Simulation summary

Crystal & Case & Theory & Remark & Result \\
\hline
O vacancy near the interface of HfO₂/SiO₂ on the (001) surface of Si & 2.6 Å into the amorphous SiO2 from interface 1, the upper (001) face of Si against SiO2, total charge 0, reaction: among the atoms of Si-Si + HF, a step that breaks F-H and forms Hf-O, O-Hf, Si-H and Si-F & r2SCAN+rVV10 + transition-state theory with a kT/h prefactor & one path at one site in one model; a more direct path may be much lower; the reactants have a lower arrangement; not checked against measurements & log₁₀ of the forward reaction rate (s⁻¹) including zero-point energy at 125 °C 5.7; log₁₀ of the forward reaction rate (s⁻¹) including zero-point energy at 400 °C 8.9 \\
Si₄O₅N₂ on Si(001) & Si dangling bond (backed by three Si, a centre of the Pb family) near the interface, 0.9 Å into the Si from interface 1, total charge 0, reaction: Si-H + HF → Si-F + H2 & HISS + transition-state theory with a kT/h prefactor & one path at one site in one model; the reactants have a lower arrangement; not checked against measurements & log₁₀ of the forward reaction rate (s⁻¹) including zero-point energy at 125 °C -5.3; log₁₀ of the forward reaction rate (s⁻¹) including zero-point energy at 400 °C 2.4 \\
Si2N2O on Si(001) & Si dangling bond (backed by three Si, a centre of the Pb family) near the interface, 0.8 Å into the Si from interface 1, total charge +1, reaction: among the atoms of Si-H + H in a bond of the channel, a step that breaks Si-H and forms Si-Si and H-H & HISS + transition-state theory with a kT/h prefactor & one path at one site in one model; a more direct path may be much lower; the H2 is bound to the site; the same calculation in HSE06 missed its lab check & log₁₀ of the forward reaction rate (s⁻¹) including zero-point energy at 125 °C -3.0; log₁₀ of the forward reaction rate (s⁻¹) including zero-point energy at 400 °C 3.8; decadic logarithm of the ZPVE-corrected rate constant of the reverse reaction in s⁻¹ at 125 °C 5.7; decadic logarithm of the ZPVE-corrected rate constant of the reverse reaction in s⁻¹ at 400 °C 8.9 \\
oxygen vacancy near the interface of germanium (001) with GeO₂ & 2.1 Å into the amorphous GeO2 from interface 1, total charge 0, reaction: Ge-Ge + H2 → Ge-H + H-Ge & r2SCAN + transition-state theory with a kT/h prefactor & one path at one site in one model; may include a change elsewhere in the stack; not checked against measurements & log₁₀ of the forward reaction rate (s⁻¹) including zero-point energy at 125 °C -19.0; log₁₀ of the forward reaction rate (s⁻¹) including zero-point energy at 400 °C -5.7; decadic logarithm of the ZPVE-corrected rate constant of the reverse reaction in s⁻¹ at 125 °C -10.7; decadic logarithm of the ZPVE-corrected rate constant of the reverse reaction in s⁻¹ at 400 °C -0.8 \\